According to DFT (r2SCAN), ZrTi2Cu (space group Immm) has a net magnetic moment μ of 0.43 μB/atom.